Simulation summary

We ran DFT (PBEsol) on Al3In2GaP3As3 (space group Cm) and found that its average nearest-neighbor distance around Ga (CN = 4) is 2.392 Å and its average nearest-neighbor distance around In (CN = 4) is 2.555 Å. We ran DFT (PBEsol) on Lu2AlGaO6 (space group Cm) and found that its average nearest-neighbor distance around Ga (CN = 4) is 1.944 Å and its average nearest-neighbor distance around Lu (CN = 4) is 2.160 Å. We ran r2SCAN+D3(BJ) on Al2Ga6Te3Se3S2 (space group Pm) and found that its average nearest-neighbor distance around Ga (CN = 4) is 2.491 Å and its average nearest-neighbor distance around Al (CN = 4) is 2.505 Å. When ScIn2Ga3N6 (space group Cm) is calculated with DFT (PBE), the average nearest-neighbor distance around Ga (CN = 4) is 2.003 Å. We ran DFT (PBEsol) on ordered GaP0.25Sb0.75 (space group Cm) and found that its average nearest-neighbor distance around Ga (CN = 4) is 2.577 Å. We ran DFT (PBE) on β-AlGaO3 and found that its average nearest-neighbor distance around Ga (CN = 4) is 1.993 Å and its average nearest-neighbor distance around Al (CN = 4) is 1.787 Å. We ran DFT (PBE) on ScIn2AlGa2N6 (space group Cm) and found that its average nearest-neighbor distance around Ga (CN = 4) is 2.003 Å and its average nearest-neighbor distance around Al (CN = 4) is 1.944 Å. We ran DFT (PBEsol) on GaAlAsSb (space group Cm) and found that its average nearest-neighbor distance around Ga (CN = 4) is 2.557 Å. When AlGa3PAs2Sb (space group Cm) is calculated with DFT (PBE), the average nearest-neighbor distance around Ga (CN = 4) is 2.517 Å and the average nearest-neighbor distance around Al (CN = 4) is 2.509 Å. We ran r2SCAN meta-GGA on AlGa7As4Sb4 (space group Pm) and found that its average nearest-neighbor distance around Ga (CN = 4) is 2.561 Å and its average nearest-neighbor distance around Al (CN = 4) is 2.560 Å. We ran DFT (PBEsol) on In2GaAl3P6 (space group Cm) and found that its average nearest-neighbor distance around Ga (CN = 4) is 2.352 Å and its average nearest-neighbor distance around In (CN = 4) is 2.514 Å. We ran DFT (PBE) on InAl4GaN6 (space group Cm) and found that its average nearest-neighbor distance around Ga (CN = 4) is 2.000 Å and its average nearest-neighbor distance around Al (CN = 4) is 1.918 Å. We ran DFT (PBE) on InGaAl2O6 (space group Cm) and found that its average nearest-neighbor distance around Ga (CN = 4) is 1.861 Å and its average nearest-neighbor distance around In (CN = 4) is 2.139 Å. When In5Ga2AlP8 (space group Pm) is calculated with DFT (PBEsol), the average nearest-neighbor distance around Ga (CN = 4) is 2.401 Å.